DFT results

| crystal | space group | system | functional | result |
|---|---|---|---|---|
| orthorhombic AgCoGaO$_{3}$(100) surface | Pmn2$_{1}$, No. 31 | film 8.0 angstroms in thickness | r2SCAN+rVV10 | density of states within about 0.2 eV of the Fermi level 0.131 states/eV per atom; spin polarisation near the Fermi level -53.83 %; largest spin moment on one atom 2.623 μB |
| RhPd | - | slab cut parallel to the (110) plane, slab thickness ca. 8 Å, Miller indices {100} in the underlying cubic lattice, Ag substitution at the outermost Pd positions | WC | density of states within about 0.2 eV of the Fermi level 1.684 states/eV per atom |
| L10 NiPt(110) surface | P4/mmm, No. 123 | film 5.7 angstroms in thickness | PBEsol | density of states within about 0.2 eV of the Fermi level 1.752 states/eV per atom; spin polarisation near the Fermi level -37.58 %; largest spin moment on one atom 0.811 μB |
| trigonal GaVC₂ | P3m1, No. 156 | - | revPBE | density of states within about 0.2 eV of the Fermi level 0.281 states/eV per atom |
| tetragonal cobalt distannide (CoSn$_{2}$) | I4/mcm, No. 140 | (101) slab, film 4.1 angstroms in thickness | PBE | density of states within about 0.2 eV of the Fermi level 1.030 states/eV per atom |
| CoNi | R-3m | (10-10) surface, 4.9 Å film | optB88-vdW | density of states within about 0.2 eV of the Fermi level 1.441 states/eV per atom; spin polarisation near the Fermi level -77.68 %; largest spin moment on one atom 1.879 μB |
| trigonal YSc$_{2}$N$_{3}$(10-10) surface | P-3m1, No. 164 | film 5.6 angstroms in thickness | PBEsol | density of states within about 0.2 eV of the Fermi level 0.447 states/eV per atom |
| Pd2BiSb | P-6m2 | (11-20) surface, 6.3 Å film | PBE | density of states within about 0.2 eV of the Fermi level 0.702 states/eV per atom |